DFT results

- (010)-oriented Ga3InP2As2 surface (space group Cm, #8), 6.0 Å thick film: r²SCAN CBM depth below vacuum 4.72 eV
- FeC6Sn2N6 (space group P-3, #147), 2D form, 2L: revTPSS CBM depth below vacuum 1.59 eV
- (11-20)-oriented ScLuY2O6 surface (space group P-6m2, #187), 5.4 Å thick film: GGA-PBEsol CBM depth below vacuum 1.85 eV
- (010)-oriented GaTlO2 surface (space group Ima2, #46), 4.0 Å thick film: GGA-PBEsol CBM depth below vacuum 3.28 eV